Simulation summary

Hf₃CeO₈ (#1) | DFT-r2SCAN | electron-phonon contribution to the band gap temperature coefficient at room temperature (fixed lattice) -0.41 meV/K | band gap ZPR at fixed lattice parameters -783 meV | fixed-lattice el-ph ΔEg(300 K) including ZPR -860 meV